Q: What does PET-OMat-S (machine-learned potential) give for MgTiNi2Bi2 [I-42d]?
A: The ΔHf is -0.25 eV atom⁻¹.

Task: estimate the MS-PBEl result for MgTa₄Rh₅ [P4/mmm] (remark: doubtful: it includes the strain energy of another functional's geometry).
Answer: ΔHf -0.51 eV atom⁻¹

Task: estimate the PET-OMat-S (machine-learned potential) result for Ti₈NiIrCo₂ [I4/mmm].
Answer: ΔHf -0.41 eV atom⁻¹

Task: estimate the HSE06 result for Ti3Ir2Zn3 [P-62m] (remark: doubtful: it includes the strain energy of another functional's geometry).
Answer: ΔHf -0.60 eV atom⁻¹

Task: estimate the PBEsol result for CaCoGa₄ [Cmcm].
Answer: ΔHf -0.40 eV atom⁻¹

Task: estimate the r2SCAN+SOC result for Y₂ScZr₃N₆ [C2/m] (remark: doubtful: it includes the strain energy of another functional's geometry).
Answer: ΔHf -2.01 eV atom⁻¹

Task: estimate the MACE-MPA-0 (machine-learned potential) result for Sn2Ge4Te5S [Pm].
Answer: ΔHf -0.16 eV atom⁻¹

Task: estimate the PET-MAD-S 1.6 (machine-learned potential) result for AgBiSTe [P4/nmm].
Answer: ΔHf -0.21 eV atom⁻¹

Q: What does r²SCAN give for Fr₃KBr₂Cl₂ [Cmmm]?
A: The ΔHf is -2.09 eV atom⁻¹.

Q: What does optB88-vdW give for LaZnRhGe2 [I-4m2] (remark: doubtful: it includes the strain energy of another functional's geometry)?
A: The ΔHf is -0.60 eV atom⁻¹.

Q: What does r²SCAN give for alpha-zinc phosphide [P4₂/nmc]?
A: The ΔHf is -0.27 eV atom⁻¹.
In the lab, it shows a formation enthalpy of -39.5 kcal/mol (tetragonal, 298 K, from red phosphorus).

Task: estimate the LDA result for CuZn₃Ga [Cmcm] (remark: doubtful: it includes the strain energy of another functional's geometry).
Answer: ΔHf 0.01 eV atom⁻¹

Task: estimate the r²SCAN result for Hf₅NbPd₄Al₆ [Amm2].
Answer: ΔHf -0.51 eV atom⁻¹

Q: What does rMS-RPBEl give for Cu2HgSiS2Se2 [Fmm2] (remark: doubtful: it includes the strain energy of another functional's geometry)?
A: The ΔHf is -0.23 eV atom⁻¹.

Q: What does r²SCAN give for SmRhO3 [Pnma] (remark: doubtful: it includes the strain energy of another functional's geometry)?
A: The ΔHf is -2.29 eV atom⁻¹.

Task: estimate the BEEF-vdW result for GaSn₂Bi [I4̄2d].
Answer: ΔHf 0.04 eV atom⁻¹

Q: What does PBEsol give for Hf₂Ti₃CN₄ [I4mm]?
A: The ΔHf is -1.70 eV atom⁻¹.

Task: estimate the PBEsol result for La₅IrGa₂ [Pbam].
Answer: ΔHf -0.51 eV atom⁻¹

Task: estimate the PET-OMat-S+D3(BJ) (machine-learned potential) result for As₄Te₃S₃ [Cm].
Answer: ΔHf -0.08 eV atom⁻¹

Task: estimate the GAM result for WRh₃ [P6₃/mmc] (remark: doubtful: it includes the strain energy of another functional's geometry).
Answer: ΔHf -0.21 eV atom⁻¹

Task: estimate the WC result for Ba₂CaCu₂ZnO₆ [P4/mmm].
Answer: ΔHf -1.91 eV atom⁻¹

Task: estimate the PET-OMat-S (machine-learned potential) result for Ga₃AlP₂Sb₂ [Pmm2].
Answer: ΔHf -0.24 eV atom⁻¹

Task: estimate the PET-OMat-S (machine-learned potential) result for Fe5MnCoNi5 [Cm].
Answer: ΔHf 0.00 eV atom⁻¹

Task: estimate the r²SCAN result for Pt₄Ni₃PdGe₄ [I4̄2m].
Answer: ΔHf -0.37 eV atom⁻¹

Task: estimate the optB86b-vdW result for TaAl [I41/amd] (remark: doubtful: it includes the strain energy of another functional's geometry).
Answer: ΔHf -0.17 eV atom⁻¹
Measurements on TaAl (phase not stated) find a formation enthalpy of -19.2 kcal/mol (298 K).

Q: What does PBEsol give for Mn₂Hf₃S₈ [C2/m]?
A: The ΔHf is -1.22 eV atom⁻¹.

Task: estimate the r2SCAN+SOC result for ScPdSi [Pnma].
Answer: ΔHf -1.02 eV atom⁻¹

Q: What does r2SCAN-L give for W2Rh9Zn [P4/mmm] (remark: doubtful: it includes the strain energy of another functional's geometry)?
A: The ΔHf is -0.23 eV atom⁻¹.

Q: What does PBEsol give for Nb₃Al₂C [P4₁32]?
A: The ΔHf is -0.51 eV atom⁻¹.

Q: What does PBEsol give for YbMgGe [Pnma]?
A: The ΔHf is -0.60 eV atom⁻¹.

Task: estimate the r²SCAN result for InAl₃BAs₅ [R3m].
Answer: ΔHf -0.30 eV atom⁻¹

Q: What does r2SCAN+SOC give for Cd₃Hg₅Be₂S₂Te₈ [Pm] (remark: doubtful: it includes the strain energy of another functional's geometry)?
A: The ΔHf is -0.33 eV atom⁻¹.